{"formula": "Si(100)-(2×1), with one NH2 and one H on each dimer, and every NH2 on the same side of the row", "case": "etch step (*Si)2(*SiH)Si(NH2) + HF(g) → (*Si)2(*SiH)SiF + NH3(g) (HF replacing NH2), 1.18 nm² cell", "xc": "r2SCAN+rVV10", "change in the cell's outward dipole (after the step, with any gaseous product gone, from the surface before the step) [e Å]": -0.10}